Computed values

- Y₂Co₄In₃ (No. 164): AM05 DOS near E_F (about ±0.2 eV) 0.490 states/eV per atom, spin polarization near E_F 28.61 %, largest local magnetic moment (spin contribution) 1.129 Bohr magnetons
- Cu3Co4Ni5 (Pmm2): LDA magnetic moment per atom 0.75 μB/atom
- LiBiO₂ (No. 11): MACE-MPA-0+D3(BJ) (machine-learned potential) Hill shear modulus 25.05 GPa, E_Hill 62.92 GPa, Poisson's ratio (Hill) 0.256, longitudinal wave speed c_L in a polycrystal 3.331 km s⁻¹, transverse acoustic velocity v_T in polycrystalline form 1.908 km s⁻¹, θ_D from elastic constants 256.1 K
- Zr3GaN (Cmcm), -2% uniaxial strain along [001]: r²SCAN cell length a 3.415 angstrom, unit-cell edge length b 11.48 angstrom, c 8.673 angstrom, mass per unit volume 6.979 g/cm³, mean nearest-neighbour distance 2.374 angstrom, shortest Ga–X distance (X in the first shell) 2.796 angstrom